Calculations on the ZnIn2Se4(100)/ZnSe(100) interface, coincidence cell 2 with r2SCAN+rVV10 yield a work of separation W_sep of 1.59 J/m2, a minimum interfacial distance of 2.38 angstrom and an interface dipole of -0.598 eV. Calculations on Fm-3m BaSe(100) on P21 HfZrO4(001) [ferroelectric hafnia (100)] with r2SCAN+rVV10 yield a work of separation W_sep of 0.851 J/m2, a minimum interfacial distance of 2.56 angstrom and an interface dipole of -1.53 eV. With r2SCAN+rVV10, we obtain for the TiN(100)/TbTe(100) interface a work of separation W_sep of 1.19 J/m2, a minimum interfacial distance of 2.39 angstrom and a work function of TiN minus that of TbTe of -0.472 eV. Calculations on the LaSn3(100)/MgO(100) interface with r2SCAN+rVV10 (remark: this method failed a lab check: work of separation) yield a work of separation W_sep of 0.594 J/m2. With r2SCAN+rVV10, we obtain for P63mc CdBr2(0001) [4H polytype] on R-3m Sr2NI(0001) a work of separation W_sep of 0.136 J/m2, a minimum interfacial distance of 3.94 angstrom and an interface dipole of 0.0872 eV. Calculations on the KBr(100)/BaSiO3(001) interface with r2SCAN+rVV10 yield a work of separation W_sep of 0.304 J/m2, a minimum interfacial distance of 2.71 angstrom and an interface dipole of 0.350 eV. With r2SCAN+rVV10, we obtain for the Ti5Si3(10-10)/BaSnO3(110) interface (remark: this method failed a lab check: work of separation) a work of separation W_sep of 4.54 J/m2. With r2SCAN+rVV10, we obtain for the InGaN2(010) [wurtzite (10-10)]/AlN(11-20) interface a work of separation W_sep of 2.07 J/m2, a minimum interfacial distance of 1.56 angstrom and an interface dipole of 0.507 eV.